{"formula": "hydroxylated α-cristobalite SiO2(101) (single silanols, 4.9 OH/nm²)", "case": "band of the O-H stretch of weakly hydrogen-bonded OH bonded to Si (the higher in wavenumber of 2 such; 3 modes per cell) at the reacting site before the step O-H* + MoCl5 → O-MoCl4* + HCl, cell area 1.6 nm²", "xc": "r²SCAN+rVV10", "remark": "such values missed their lab check in r2SCAN+rVV10; rough for a hydrogen-bonded group", "anharmonicity-corrected wavenumber (Morse model) [cm^-1]": 3582}